Calculated properties

Zn8Pt2Mn(010) surface [Immm, #71], 3.5 Å thick | HSE06 hybrid DFT (remark: not the ground state) | work function 4.2 eV
MgFe4Rh5 [P4/mmm], (110) surface, 8.4 Å film | DFT (PBEsol) | work function 4.8 eV
PtPd2Ge4 [R-3m], (11-20) surface, 9.8 Å film | HSE03 | work function 4.7 eV
MnCrSe4 [P2/m, #10], two-dimensional structure, 2 layers thick | HSE06 hybrid DFT | work function 6.0 eV
Mg2Pd [I4/mcm], (101) surface, 4.2 Å film | HSE06 hybrid DFT (remark: doubtful) | work function 3.6 eV
Sn2Pd4Ca3(010) surface [C2/m, #12], 9.0 Å thick | r2SCAN+SOC | work function 3.9 eV
MgHfNiZn [F-43m], (110) surface, 4.4 Å film | vdW-DF-cx | work function 3.6 eV
CuAg9(110) surface [Pmmm, #47], 4.6 Å thick | HSE12s | work function 4.5 eV
BiBaK, (11-20) thin film, around 12 Å in thickness | DFT-LDA | work function 2.1 eV
Sc2NS(11-20) surface [P6_3/mmc, #194], 5.0 Å thick | HSE06 hybrid DFT | work function 2.4 eV
Fe5O8(110) surface [C2/m, #12], 9.5 Å thick | DFT (PBEsol) | work function 5.6 eV
TiAu2Al [Fm-3m], (110) surface, 11.3 Å film | MS-PBEl | work function 4.6 eV